{"compound": "isolated neutral B–Ar atom pair", "system": "lowest electronic state found, relative to the separate atoms", "method": "scalar-relativistic PBE0", "remark": "not checked against measurements", "interaction energy (0.07 Å apart) [eV]": 11572.3, "interaction energy (0.1 Å apart) [eV]": 6862.8, "interaction energy (0.125 Å apart) [eV]": 4836.9, "interaction energy (0.15 Å apart) [eV]": 3592.7, "interaction energy (0.2 Å apart) [eV]": 2189.2, "interaction energy (0.25 Å apart) [eV]": 1428.0}
{"compound": "an isolated pair of neutral Ne and Ta atoms", "system": "lowest electronic state found, relative to the separate atoms", "method": "scalar-relativistic PBE0", "remark": "not checked against measurements; lacks spin-orbit coupling, which matters here", "interaction energy (1.4 Å apart) [eV]": 13.37, "interaction energy (1.5 Å apart) [eV]": 8.603, "interaction energy (1.6 Å apart) [eV]": 5.615, "interaction energy (1.8 Å apart) [eV]": 2.412, "interaction energy (2 Å apart) [eV]": 1.117, "interaction energy (2.2 Å apart) [eV]": 0.595}
{"compound": "isolated neutral O–Mg atom pair", "system": "lowest electronic state found, relative to the separate atoms", "method": "scalar-relativistic LDA", "remark": "not checked against measurements", "interaction energy (0.3 Å apart) [eV]": 1015.9, "interaction energy (0.35 Å apart) [eV]": 700.2, "interaction energy (0.4 Å apart) [eV]": 491.2, "interaction energy (0.45 Å apart) [eV]": 350.8, "interaction energy (0.5 Å apart) [eV]": 255.2, "interaction energy (0.6 Å apart) [eV]": 142.6}
{"compound": "an isolated pair of neutral Ar and Lu atoms", "system": "lowest electronic state found, relative to the separate atoms", "method": "scalar-relativistic Hartree-Fock", "remark": "not checked against measurements", "interaction energy (0.3 Å apart) [eV]": 7451.2, "interaction energy (0.35 Å apart) [eV]": 4969.5, "interaction energy (0.4 Å apart) [eV]": 3436.6, "interaction energy (0.45 Å apart) [eV]": 2416.0, "interaction energy (0.5 Å apart) [eV]": 1724.1, "interaction energy (0.6 Å apart) [eV]": 939.8}
{"compound": "isolated neutral As–Au atom pair", "system": "lowest electronic state found, relative to the separate atoms", "method": "scalar-relativistic CCSD(T)", "remark": "not checked against measurements", "interaction energy (1.8 Å apart) [eV]": 2.374, "interaction energy (2 Å apart) [eV]": -0.942, "interaction energy (2.2 Å apart) [eV]": -2.010}
{"compound": "isolated neutral H–As atom pair", "system": "lowest electronic state found, relative to the separate atoms", "method": "scalar-relativistic ωB97M-V", "remark": "not checked against measurements", "interaction energy (0.05 Å apart) [eV]": 6443.2, "interaction energy (0.07 Å apart) [eV]": 4043.2, "interaction energy (0.1 Å apart) [eV]": 2376.2, "interaction energy (0.125 Å apart) [eV]": 1662.7, "interaction energy (0.15 Å apart) [eV]": 1215.4, "interaction energy (0.2 Å apart) [eV]": 699.5}
{"compound": "an isolated pair of neutral O and Nb atoms", "system": "lowest electronic state found, relative to the separate atoms", "method": "scalar-relativistic r2SCAN", "remark": "not checked against measurements", "interaction energy (0.15 Å apart) [eV]": 10769.5, "interaction energy (0.2 Å apart) [eV]": 6335.0, "interaction energy (0.25 Å apart) [eV]": 4001.0, "interaction energy (0.3 Å apart) [eV]": 2621.8, "interaction energy (0.35 Å apart) [eV]": 1780.9, "interaction energy (0.4 Å apart) [eV]": 1253.0}
{"compound": "isolated neutral Be–F atom pair", "system": "lowest electronic state found, relative to the separate atoms", "method": "scalar-relativistic MP2", "remark": "not checked against measurements", "interaction energy (0.05 Å apart) [eV]": 7544.3, "interaction energy (0.07 Å apart) [eV]": 4847.7, "interaction energy (0.1 Å apart) [eV]": 2928.8, "interaction energy (0.125 Å apart) [eV]": 2077.3, "interaction energy (0.15 Å apart) [eV]": 1532.7, "interaction energy (0.2 Å apart) [eV]": 899.9}
{"compound": "isolated neutral Mo–Pt atom pair", "system": "lowest electronic state found, relative to the separate atoms", "method": "scalar-relativistic PBE0", "remark": "not checked against measurements", "interaction energy (0.35 Å apart) [eV]": 10916.0, "interaction energy (0.4 Å apart) [eV]": 7495.3, "interaction energy (0.45 Å apart) [eV]": 5220.5, "interaction energy (0.5 Å apart) [eV]": 3700.0, "interaction energy (0.6 Å apart) [eV]": 2003.8, "interaction energy (0.7 Å apart) [eV]": 1158.2}
{"compound": "isolated neutral Be–Au atom pair", "system": "lowest electronic state found, relative to the separate atoms", "method": "scalar-relativistic r2SCAN", "remark": "not checked against measurements", "interaction energy (1 Å apart) [eV]": 40.06, "interaction energy (1.1 Å apart) [eV]": 24.21, "interaction energy (1.2 Å apart) [eV]": 14.28, "interaction energy (1.3 Å apart) [eV]": 7.918, "interaction energy (1.4 Å apart) [eV]": 3.781, "interaction energy (1.5 Å apart) [eV]": 1.085}
{"compound": "isolated neutral Ca–Sc atom pair", "system": "lowest electronic state found, relative to the separate atoms", "method": "scalar-relativistic PBE0", "remark": "not checked against measurements", "interaction energy (1.8 Å apart) [eV]": 4.431, "interaction energy (2 Å apart) [eV]": 2.357, "interaction energy (2.2 Å apart) [eV]": 1.359, "interaction energy (2.4 Å apart) [eV]": 0.840, "interaction energy (2.6 Å apart) [eV]": 0.190, "interaction energy (2.8 Å apart) [eV]": -0.082}
{"compound": "an isolated pair of neutral F and Cs atoms", "system": "lowest electronic state found, relative to the separate atoms", "method": "scalar-relativistic CCSD(T)", "remark": "not checked against measurements", "interaction energy (0.5 Å apart) [eV]": 961.4, "interaction energy (0.6 Å apart) [eV]": 555.1, "interaction energy (0.7 Å apart) [eV]": 342.8, "interaction energy (0.8 Å apart) [eV]": 213.9, "interaction energy (0.9 Å apart) [eV]": 130.0, "interaction energy (1 Å apart) [eV]": 77.84}
{"compound": "an isolated pair of neutral N and Se atoms", "system": "lowest electronic state found, relative to the separate atoms", "method": "scalar-relativistic CCSD(T)", "remark": "not checked against measurements; less sure, as one determinant describes the pair poorly", "interaction energy (0.6 Å apart) [eV]": 287.5}
{"compound": "an isolated pair of neutral In and I atoms", "system": "lowest electronic state found, relative to the separate atoms", "method": "scalar-relativistic r2SCAN", "remark": "not checked against measurements", "interaction energy (0.35 Å apart) [eV]": 9487.1, "interaction energy (0.4 Å apart) [eV]": 6625.6, "interaction energy (0.45 Å apart) [eV]": 4810.7, "interaction energy (0.5 Å apart) [eV]": 3568.6, "interaction energy (0.6 Å apart) [eV]": 2021.1, "interaction energy (0.7 Å apart) [eV]": 1183.7}
{"compound": "isolated neutral Nb–Xe atom pair", "system": "lowest electronic state found, relative to the separate atoms", "method": "scalar-relativistic LDA", "remark": "not checked against measurements", "interaction energy (1.4 Å apart) [eV]": 59.23, "interaction energy (1.5 Å apart) [eV]": 40.25, "interaction energy (1.6 Å apart) [eV]": 27.28, "interaction energy (1.8 Å apart) [eV]": 12.36, "interaction energy (2 Å apart) [eV]": 5.076, "interaction energy (2.2 Å apart) [eV]": 1.690}
{"compound": "isolated neutral Li–Lu atom pair", "system": "lowest electronic state found, relative to the separate atoms", "method": "scalar-relativistic PBE0", "remark": "not checked against measurements", "interaction energy (0.9 Å apart) [eV]": 49.71, "interaction energy (1 Å apart) [eV]": 32.65, "interaction energy (1.1 Å apart) [eV]": 21.60, "interaction energy (1.2 Å apart) [eV]": 14.44, "interaction energy (1.3 Å apart) [eV]": 9.806, "interaction energy (1.4 Å apart) [eV]": 6.783}